First-principles data

[PBEsol] Y3Al4Ge2 (P31m), Ga substituting for Ge, 1 in 6: energy of substitution = 0.33 eV
[PBEsol] HfNbMn2 (P4/mmm), (110) surface, 8.7 Å film: specific surface energy = 2.60 J m⁻²
[HSE06] niobium titanium vanadium oxide Nb2TiVO8 (Cmmm), (1 0 0) slab, t_film = 9.9 Å: WF = 4.46 eV
[r2SCAN] NaNpCO5 (Pmn21), point defect V(O)^× (site 4 of 4), cell size N_atoms = 32: net magnetic moment of the simulation cell (spin only) = 8 Bohr magnetons, highest spin magnetic moment among all atomic sites = 2.166 Bohr magnetons
[LDA] intermetallic Ca9In4 (I4/m), (1 0 1) slab, t_film = 14.7 Å: WF = 2.57 eV
[r²SCAN+D3(BJ)] InSiTe3 (P-31m): unit cell dimension a = 7.075 Å, unit-cell parameter c = 7.210 Å
[r2SCAN] yttrium scandium sulfide YSc2S3 (P-3m1), point defect V(Y)^×, cell size N_atoms = 24: average displacement of first-nearest-neighbor atoms away from the defect site = -0.011 Å, largest displacement of a host atom = 0.036 Å
[r2SCAN] 1:2 ordered perovskite Ba3CoTa2O9, point defect W(Ta), 1-in-4 replacement: unit cell dimension a = 5.767 Å, unit-cell parameter c = 7.105 Å, doped-site bond distance d_avg, averaged over the 6 nearest neighbours = 1.952 Å, change in cell volume per atom = -0.247 %